DFT results

Within RPA@r2SCAN, CaNi2AgZn2 (space group P-3m1) is found to have a heat of formation of -0.09 eV per atom.
O5Sb2Zr (space group Cmc21) was studied in r2SCAN+D3(BJ) (remark: doubtful: it includes the strain energy of another functional's geometry), where its heat of formation equals -2.21 eV per atom.
Within r2SCAN, HgSe2Te2Zn3 (space group P3m1) is found to have a heat of formation of -0.52 eV per atom.
Au2Bi3Ca6Cu (space group Immm) was studied in PBEsol+D3(BJ), where its heat of formation equals -0.76 eV per atom.
Within r2SCAN, KLiSbTl (space group R3m) is found to have a heat of formation of -0.49 eV per atom.
Ag2Cs3I (space group P4/mmm) was studied in SCAN (remark: doubtful: it includes the strain energy of another functional's geometry), where its heat of formation equals -0.57 eV per atom.
Within HSE06, C2GaInTa4 (space group P-6m2) (remark: doubtful: it includes the strain energy of another functional's geometry) is found to have a heat of formation of -0.58 eV per atom.
Ba3Hf2O9Sn (space group P-3m1) was studied in r2SCAN, where its heat of formation equals -3.27 eV per atom.
Ge4PbSi (space group P3m1) was studied in PBEsol, where its heat of formation equals 0.17 eV per atom.
BeBiO3 (space group R3) was studied in LDA (remark: doubtful: it includes the strain energy of another functional's geometry), where its heat of formation equals -1.67 eV per atom.
Within r2SCAN, MnGaSi (space group I4/mmm) is found to have a heat of formation of -0.12 eV per atom.
Within PBEsol, Ga3Ir2Mg3Rh (space group P-62m) is found to have a heat of formation of -0.46 eV per atom.